Calculations on HfVCo (Amm2, #38) with r2SCAN yield a bulk modulus B of 161 GPa. With r²SCAN+rVV10, we obtain for Y6Ge2BiTe3 (C2/m) an Y 4d electron count per atom (filled states) of 2.0, a Ge 4s electron count per atom (filled states) of 1.4, a Ge 4s-band center vs. E$_{F}$ (occupied states) of -8.27 eV, a Ge 4p electron count per atom (filled states) of 3.3, a Ge 4p-band center vs. E$_{F}$ (occupied states) of -1.84 eV and a Bi 6s electron count per atom (filled states) of 1.6. With r²SCAN+rVV10, we obtain for K(H$_{2}$SeO$_{3}$)(HSeO$_{3}$) (P2$_{1}$/c, #14) an atomic volume of 12.6 Å³/atom. With r2SCAN, we obtain for Ca2AuZnSn2 (P-6m2) an imaginary dielectric function ε$_{2}$ (interband only) at 0.5 eV of 5.0, an imaginary dielectric function ε$_{2}$ (interband only) at 0.75 eV of 8.0, an imaginary dielectric function ε$_{2}$ (interband only) at 1 eV of 38, an imaginary dielectric function ε$_{2}$ (interband only) at 1.25 eV of 29, an imaginary dielectric function ε$_{2}$ (interband only) at 1.5 eV of 19 and an imaginary dielectric function ε$_{2}$ (interband only) at 2 eV of 17. Calculations on K$_{4}$TlCl$_{5}$ (I4/m, #87) with r²SCAN shifted to the HSE06 gap+SOC yield a refractive index n (λ → ∞) of 1.68, a high-frequency dielectric constant ε$_{∞}$ of 2.81, a refractive index n (λ = 589 nm) of 1.71, a birefringence Δn at long wavelengths of 0.026, a Δn(589 nm) of 0.036 and an Abbe number of 26. Calculations on VNi6Sn (P4/mmm) with r2SCAN yield a V 3d electron count per atom (filled states) of 3.9, a V 3d-band center vs. E$_{F}$ (occupied states) of -3.00 eV, a Ni 3d electron count per atom (filled states) of 8.9, a Ni 3d-band center vs. E$_{F}$ (occupied states) of -2.32 eV, a Sn 5s electron count per atom (filled states) of 1.4 and a Sn 5s-band center vs. E$_{F}$ (occupied states) of -8.92 eV. With r²SCAN+SOC, we obtain for MgB2O4 (C2/c) a r2SCAN gap with SOC of 7.64 eV. Calculations on VMo$_{2}$NiP$_{4}$ (P$\bar{3}$m1, #164) with r2SCAN yield an atomic volume of 13.8 Å³/atom. Calculations on KZnO₂Cl₃ (P2₁/c) with r²SCAN+rVV10 yield an atomic volume of 25.2 Å³/atom. Calculations on Eu2OI2 (Ibam) with r²SCAN+rVV10 yield an atomic volume of 29.7 Å³/atom. Calculations on La$_{3}$YCu$_{2}$ (Pmc2$_{1}$, #26) with r2SCAN yield a bulk modulus B of 43 GPa. Calculations on Sr$_{2}$PtIn$_{2}$ (C2/m, #12) with r2SCAN yield a Pt 5d electron count per atom (filled states) of 9.2, a Pt 5d-band center vs. E$_{F}$ (occupied states) of -3.02 eV, an In 5s electron count per atom (filled states) of 1.5, an In 5s-band center vs. E$_{F}$ (occupied states) of -5.37 eV, an In 5p electron count per atom (filled states) of 2.5 and an In 5p-band center vs. E$_{F}$ (occupied states) of -1.91 eV.